Calculated properties

crystal; space group; case; method; work function Φ [eV]
ZrHf3CN2; R3m; (11-20) face, 4.8 Å slab; DFT-HSE06; 3.27
SnLaMg; P4/nmm; (100) face, 4.6 Å slab; r²SCAN+SOC; 3.20
Ta2W2Mo; R-3m; (0001) surface, 13.7 Å film; DFT-r2SCAN; 3.76
NbTi2C; C2/m; (010) face, 10.6 Å slab; DFT-r2SCAN; 3.25